A neutral Nb antisite on the Sn site in K₂NbSnO₆ [Fm3̄m, #225] (40-atom simulation cell) was studied in mBEEF, where its DOS near EF (about ±0.4 eV) equals 0.431 states/eV per atom.
Sc3Ir2Cu [Cmmm] was studied in DFT (PBEsol), where its DOS near EF (about ±0.4 eV) equals 0.520 states/eV per atom.
Within MACE-MPA-0+D3(BJ) (machine-learned potential), ordered SnS₁.₅Se₀.₅ [Cm, #8] is found to have an average volume per atom of 23.0 Å³/atom.
RuB [I41md] was studied in r²SCAN+rVV10 (remark: doubtful: it includes the strain energy of another functional's geometry), where its heat of formation equals -0.26 eV/atom.
Within DFT (r2SCAN), Ag₂In₅Sn [Cm, #8] is found to have a DOS near EF (about ±0.2 eV) of 0.359 states/eV per atom.
Hg substituting for Ag (6-fold site) in Ag2S [Cmcm] (1 in 16) was studied in DFT (r2SCAN), where its ΔE_sub equals 0.92 eV.
Within DFT (PBEsol), CoIrSb₂P₂ [Pc, #7] is found to have a heat of formation of -0.51 eV/atom.
A Hf-for-Nb substitution (next to 1 C and 5 N) in Ti₅Nb₃C₂N₆ [Pm, #6] (on 1 of 6 sublattice sites) was studied in DFT (PBEsol), where its DOS near EF (about ±0.4 eV) equals 0.382 states/eV per atom.
A (101̄0) slab of Nb₂CuAl₃ [P6₃/mmc, #194] (13.3 Å thin film) was studied in mBEEF, where its DOS near EF (about ±0.2 eV) equals 0.453 states/eV per atom.
The (101) surface of Zr4Ag [I4/mmm] (9.4 Å film) was studied in HISS (remark: doubtful: it includes the strain energy of another functional's geometry), where its specific surface energy equals 1.84 J/m².
Within HSE06+D3, ZrS₂IBr [P1̄, #2] is found to have an average volume per atom of 29.4 Å³/atom.
Within DFT (r2SCAN), an As-for-vanadium substitution in L12 VCo₃ (on 1 of 8 sublattice sites) is found to have a cell parameter a of 3.479 Å, an average distance from the impurity site to the 12 nearest atoms of 2.478 Å and a relative change in mean atomic volume of 0.254 %.
Within DFT (PBEsol), Nb2Pt3 [Immm] is found to have a lowest ω_opt(Γ) (< 0 if imaginary) of 85.74 1/cm.
Ag2AlGaS2Te2 [C2] was studied in PET-OMat-S (machine-learned potential), where its transverse elastic wave velocity in the polycrystal equals 1.747 km s⁻¹ and its elastic-constant Debye temperature TD equals 196.2 K.
A Pb-for-Al substitution (site 2 of 5) in Al₅B₂P₂As₅ [R3m, #160] (on 1 of 15 sublattice sites) was studied in DFT (PBEsol), where its computed widest gap in the density of states around EF equals 0.246 eV and its computed energy gap between occupied and unoccupied states equals 0.000 eV.
Zr substituting for Hf in HfTaC2 [R-3m] (1 in 7) was studied in DFT (r2SCAN), where its cell parameter a equals 3.211 Å, its unit cell dimension c equals 15.81 Å, its average distance from the impurity site to the 6 nearest atoms equals 2.319 Å and its relative change in mean atomic volume equals 0.360 %.
The (101) surface of BaIn2Te4 [P4/nbm] (8.1 Å film) was studied in hybrid DFT (HSE06), where its computed minimum direct energy gap equals 1.937 eV.
Hg substituting for Al (site 1 of 3) in Pt2NiAl3 [P-4m2] (1 in 12) was studied in DFT (r2SCAN), where its DOS near EF (about ±0.4 eV) equals 0.484 states/eV per atom.
HfZrS₂Te₂ [Cm, #8] was studied in rVV10 (remark: without LO-TO splitting), where its ω_max(Γ) equals 294 1/cm.
The (100) surface of MoCoP [Pnma] (5.7 Å film) was studied in HISS, where its DOS near EF (about ±0.2 eV) equals 0.346 states/eV per atom.
Within SevenNet-0 (machine-learned potential), La₅ZnPb₃ [P6₃/mcm, #193] is found to have an average volume per atom of 32.5 Å³/atom.
Within r²SCAN+D3(BJ), TaSn₂S₆ [C2/m, #12] is found to have a mean interlayer distance of 5.860 Å.
A neutral Sb antisite on the Ni site (5-fold site) in Sr₂PtNi₃Sb₄ [P4̄m2, #115] (30-atom host supercell, chemical potentials taken from the elemental phases) was studied in WC (remark: doubtful: it includes the strain energy of another functional's geometry), where its E_form equals 1.25 eV.
Within HISS, a (1 1 0) slab of ordered MgS₀.₅Se₀.₅ [I4̄2d, #122] (12.3 Å thin film) is found to have an electron affinity (EA) of 2.86 eV.